At the DFT-PBEsol level, As₂InNaO₇ [C2, no. 5] shows a G_VRH of 36.96 GPa, a Young's modulus E in the Hill approximation of 97.56 GPa, a Hill-averaged Poisson ratio of 0.320, a longitudinal sound velocity vl (polycrystalline) of 5.557 km/s and a S-wave velocity of the polycrystalline material of 2.859 km/s. At the SevenNet-l3i5 (machine-learned potential) level, KLiO₆Ta₂ [Fm-3m, no. 225] shows a G_VRH of 107.1 GPa, a Young's modulus E in the Hill approximation of 270.7 GPa, a highest zone-center phonon frequency of the computed cell of 919.4 cm^-1, a Hill-averaged Poisson ratio of 0.264, a longitudinal sound velocity vl (polycrystalline) of 7.137 km/s and a S-wave velocity of the polycrystalline material of 4.041 km/s. At the MACE-MPA-0 (machine-learned potential) level, As₂BaO₁₁Ta₂ [R-3m, no. 166] shows a G_VRH of 40.92 GPa, a Young's modulus E in the Hill approximation of 103.2 GPa, a second-order elastic constant C11 of 171.6 GPa, a second-order elastic constant C12 of 72.32 GPa, a second-order elastic constant C13 of 36.82 GPa and a second-order elastic constant C33 of 78.15 GPa. At the MACE-MPA-0 (machine-learned potential) level, WIr2Cu [I4/mmm] shows a G_VRH of 126.8 GPa, a Young's modulus E in the Hill approximation of 334.3 GPa, a second-order elastic constant C11 of 439.8 GPa, a second-order elastic constant C12 of 252.4 GPa, a second-order elastic constant C13 of 245.2 GPa and a second-order elastic constant C33 of 398.4 GPa. According to PET-OMat-S (machine-learned potential), CdHg₃Se₅Zn [R3m, no. 160] has a G_VRH of 15.89 GPa, a Young's modulus E in the Hill approximation of 42.49 GPa, a second-order elastic constant C11 of 67.95 GPa, a second-order elastic constant C12 of 31.75 GPa, a second-order elastic constant C13 of 28.92 GPa and a second-order elastic constant C33 of 76.56 GPa. According to MACE-MPA-0 (machine-learned potential), CoIr₅ [P4/mmm, no. 123] has a G_VRH of 201.1 GPa, a Young's modulus E in the Hill approximation of 508.5 GPa, a second-order elastic constant C11 of 689.0 GPa, a second-order elastic constant C12 of 194.3 GPa, a second-order elastic constant C13 of 246.9 GPa and a second-order elastic constant C33 of 503.5 GPa. At the DFT-r2SCAN level, Al₃GaInN₅ [Imm2, no. 44] shows a G_VRH of 103.8 GPa, a Young's modulus E in the Hill approximation of 264.0 GPa, a Hill-averaged Poisson ratio of 0.272, a Vickers hardness predicted by an empirical model of 15.68 GPa and a longitudinal sound velocity vl (polycrystalline) of 8.280 km/s. At the MACE-MPA-0 (machine-learned potential) level, AgAsCaO₄ [I-4, no. 82] shows a G_VRH of 9.28 GPa, a Young's modulus E in the Hill approximation of 26.06 GPa, a second-order elastic constant C11 of 63.46 GPa, a second-order elastic constant C12 of 41.32 GPa, a second-order elastic constant C13 of 40.46 GPa and a second-order elastic constant C33 of 46.36 GPa. At the MACE-MPA-0 (machine-learned potential) level, HfIrMoZr [P4mm, no. 99] shows a G_VRH of 70.08 GPa, a Young's modulus E in the Hill approximation of 185.9 GPa, a second-order elastic constant C11 of 287.0 GPa, a second-order elastic constant C12 of 146.6 GPa, a second-order elastic constant C13 of 108.2 GPa and a second-order elastic constant C33 of 310.2 GPa. At the SevenNet-l3i5 (machine-learned potential) level, Ni₃PtSc₂ [R-3m, no. 166] shows a G_VRH of 49.53 GPa, a Young's modulus E in the Hill approximation of 134.0 GPa, a second-order elastic constant C11 of 244.5 GPa, a second-order elastic constant C12 of 121.1 GPa, a second-order elastic constant C13 of 117.6 GPa and a second-order elastic constant C33 of 183.0 GPa. At the PET-OMAD-S (machine-learned potential) level, CdPbSnTe₃ [P3m1, no. 156] shows a G_VRH of 18.37 GPa, a Young's modulus E in the Hill approximation of 48.42 GPa, a second-order elastic constant C11 of 66.49 GPa, a second-order elastic constant C12 of 30.85 GPa, a second-order elastic constant C13 of 35.75 GPa and a second-order elastic constant C33 of 62.11 GPa. According to MACE-MPA-0+D3(BJ) (machine-learned potential), Ba₂AlNbO₆ (barium aluminum niobate) [Fm-3m, no. 225] has a G_VRH of 102.2 GPa, a Young's modulus E in the Hill approximation of 255.5 GPa, a Hill-averaged Poisson ratio of 0.251, a longitudinal sound velocity vl (polycrystalline) of 6.945 km/s, a S-wave velocity of the polycrystalline material of 4.007 km/s and a ΘD (elastic) of 566.2 K. According to PET-OMAD-S (machine-learned potential), GaAl2Sb3 [P3m1] has a G_VRH of 27.79 GPa, a Young's modulus E in the Hill approximation of 69.86 GPa, a second-order elastic constant C11 of 90.78 GPa, a second-order elastic constant C12 of 29.56 GPa, a second-order elastic constant C13 of 23.40 GPa and a second-order elastic constant C33 of 97.13 GPa. At the MACE-MPA-0 (machine-learned potential) level, B₆Ti₂V [P6/mmm, no. 191] shows a G_VRH of 264.3 GPa, a Young's modulus E in the Hill approximation of 614.0 GPa, a second-order elastic constant C11 of 707.2 GPa, a second-order elastic constant C12 of 119.6 GPa, a second-order elastic constant C13 of 158.0 GPa and a second-order elastic constant C33 of 469.4 GPa. At the PET-MAD-S 1.6+D3(BJ) (machine-learned potential) level, Sr₂TiO₄ (strontium orthotitanate) [Pbam, no. 55] shows a G_VRH of 67.17 GPa, a Young's modulus E in the Hill approximation of 171.4 GPa, a Hill-averaged Poisson ratio of 0.276, a longitudinal sound velocity vl (polycrystalline) of 6.587 km/s, a S-wave velocity of the polycrystalline material of 3.667 km/s and a ΘD (elastic) of 508.9 K. At the PET-OMat-S (machine-learned potential) level, NZn₂ [Pnnm, no. 58] shows a G_VRH of 31.91 GPa, a Young's modulus E in the Hill approximation of 86.99 GPa, a Hill-averaged Poisson ratio of 0.363, a longitudinal sound velocity vl (polycrystalline) of 4.843 km/s, a S-wave velocity of the polycrystalline material of 2.246 km/s and a ΘD (elastic) of 323.1 K. At the SevenNet-l3i5 (machine-learned potential) level, AgKTe [P-62m, no. 189] shows a G_VRH of 9.74 GPa, a Young's modulus E in the Hill approximation of 26.36 GPa, a second-order elastic constant C11 of 45.38 GPa, a second-order elastic constant C12 of 22.47 GPa, a second-order elastic constant C13 of 21.78 GPa and a second-order elastic constant C33 of 46.19 GPa. According to PET-OMat-S (machine-learned potential), Ca₂Pt₃Ru [R-3m, no. 166] has a G_VRH of 57.76 GPa, a Young's modulus E in the Hill approximation of 150.8 GPa, a highest zone-center phonon frequency of the computed cell of 225.0 cm^-1, a Hill-averaged Poisson ratio of 0.306, a longitudinal sound velocity vl (polycrystalline) of 4.266 km/s and a S-wave velocity of the polycrystalline material of 2.257 km/s. At the PET-OMat-S (machine-learned potential) level, HgPbS₂Sn₄Te₄ [Cm, no. 8] shows a G_VRH of 10.99 GPa, a Young's modulus E in the Hill approximation of 26.93 GPa, a Hill-averaged Poisson ratio of 0.225, a longitudinal sound velocity vl (polycrystalline) of 2.219 km/s, a S-wave velocity of the polycrystalline material of 1.321 km/s and a ΘD (elastic) of 137.1 K. According to PET-MAD-S 1.6 (machine-learned potential), CdPb₃SSe₃ [Cm, no. 8] has a G_VRH of 21.36 GPa, a Young's modulus E in the Hill approximation of 56.34 GPa, a Hill-averaged Poisson ratio of 0.319, a longitudinal sound velocity vl (polycrystalline) of 3.236 km/s, a S-wave velocity of the polycrystalline material of 1.668 km/s and a ΘD (elastic) of 185.1 K. At the PET-OMat-S (machine-learned potential) level, Cu₂Ti₃ [I4/mmm, no. 139] shows a G_VRH of 49.73 GPa, a Young's modulus E in the Hill approximation of 131.0 GPa, a second-order elastic constant C11 of 152.8 GPa, a second-order elastic constant C12 of 105.0 GPa, a second-order elastic constant C13 of 101.7 GPa and a second-order elastic constant C33 of 152.8 GPa. At the DFT-PBEsol level, Ga₄La₄O₄S₅Se₃ [Pm, no. 6] shows a G_VRH of 38.14 GPa, a Young's modulus E in the Hill approximation of 98.86 GPa, a highest zone-center phonon frequency of the computed cell of 668.1 cm^-1, an enthalpy of mixing ΔH_mix from the Pbcm end members LaGaOS₂ and LaGaOSe₂ of 8.779 meV/atom, a Hill-averaged Poisson ratio of 0.296 and a longitudinal sound velocity vl (polycrystalline) of 4.778 km/s. According to Hartree-Fock, PdPtSi₂TiZr [I2₁2₁2₁, no. 24] has a G_VRH of 82.66 GPa, a Young's modulus E in the Hill approximation of 212.7 GPa, a highest zone-center phonon frequency of the computed cell of 371.6 cm^-1, an enthalpy of mixing ΔH_mix from the P-4m2 end members ZrTiPt₂Si₂ and ZrTiPd₂Si₂ of -0.701 meV/atom, a Hill-averaged Poisson ratio of 0.286 and a longitudinal sound velocity vl (polycrystalline) of 6.067 km/s. According to PET-OMat-S (machine-learned potential), MgPb₃Se₄ [P4/mmm, no. 123] has a G_VRH of 23.60 GPa, a Young's modulus E in the Hill approximation of 60.67 GPa, a second-order elastic constant C11 of 78.22 GPa, a second-order elastic constant C12 of 46.71 GPa, a second-order elastic constant C13 of 15.82 GPa and a second-order elastic constant C33 of 110.5 GPa. At the DFT-PBEsol level, LaTe2 [Pmmn] shows a G_VRH of 30.50 GPa, a Young's modulus E in the Hill approximation of 78.14 GPa, a highest zone-center phonon frequency of the computed cell of 154.4 cm^-1, a Hill-averaged Poisson ratio of 0.281, a longitudinal sound velocity vl (polycrystalline) of 3.752 km/s and a S-wave velocity of the polycrystalline material of 2.071 km/s. According to MACE-MPA-0 (machine-learned potential), Sc₃SeTe₂ [Immm, no. 71] has a G_VRH of 31.39 GPa, a Young's modulus E in the Hill approximation of 81.05 GPa, a Hill-averaged Poisson ratio of 0.291, a longitudinal sound velocity vl (polycrystalline) of 4.420 km/s, a S-wave velocity of the polycrystalline material of 2.400 km/s and a ΘD (elastic) of 277.1 K. At the MACE-MPA-0 (machine-learned potential) level, Mo₃Ni [Pm-3n, no. 223] shows a G_VRH of 94.62 GPa, a Young's modulus E in the Hill approximation of 255.0 GPa, a second-order elastic constant C11 of 458.0 GPa, a second-order elastic constant C12 of 189.4 GPa, a second-order elastic constant C44 of 74.61 GPa and a Hill-averaged Poisson ratio of 0.348. At the DFT-PBEsol level, MgSO₄ (magnesium sulfate) [F-43m, no. 216] shows a G_VRH of 12.86 GPa, a Young's modulus E in the Hill approximation of 36.25 GPa, a structural energy difference relative to the Cmcm form of 54.81 meV/atom, a Hill-averaged Poisson ratio of 0.410 and a longitudinal sound velocity vl (polycrystalline) of 7.076 km/s. According to PET-OMAD-S+D3(BJ) (machine-learned potential), AlN₆Sc₄Y [Pmmm, no. 47] has a G_VRH of 155.7 GPa, a Young's modulus E in the Hill approximation of 372.4 GPa, a Hill-averaged Poisson ratio of 0.196, a longitudinal sound velocity vl (polycrystalline) of 9.285 km/s, a S-wave velocity of the polycrystalline material of 5.709 km/s and a ΘD (elastic) of 843.4 K. According to PET-OMat-S+D3(BJ) (machine-learned potential), Br₃CdCl₃RbSb [P1, no. 1] (remark: doubtful: it relaxed to a cell whose proportions differ from the given one's by over 8%) has a G_VRH of 4.75 GPa, a Young's modulus E in the Hill approximation of 12.06 GPa, a highest zone-center phonon frequency of the computed cell of 236.5 cm^-1, an enthalpy of mixing ΔH_mix from the P312 end members RbCdSbCl₆ and RbCdSbBr₆ of -2.604 meV/atom, a Hill-averaged Poisson ratio of 0.270 and a longitudinal sound velocity vl (polycrystalline) of 2.020 km/s. According to PET-MAD-S 1.6 (machine-learned potential), CdZn3Se2Te2 [Pm] has a G_VRH of 22.48 GPa, a Young's modulus E in the Hill approximation of 58.53 GPa, a Hill-averaged Poisson ratio of 0.302, a longitudinal sound velocity vl (polycrystalline) of 3.784 km/s, a S-wave velocity of the polycrystalline material of 2.016 km/s and a ΘD (elastic) of 223.3 K. According to SevenNet-l3i5 (machine-learned potential), AsEr₂O₂ [I4/mmm, no. 139] has a G_VRH of 27.13 GPa, a Young's modulus E in the Hill approximation of 72.56 GPa, a second-order elastic constant C11 of 153.1 GPa, a second-order elastic constant C12 of 86.01 GPa, a second-order elastic constant C13 of 27.32 GPa and a second-order elastic constant C33 of 110.6 GPa.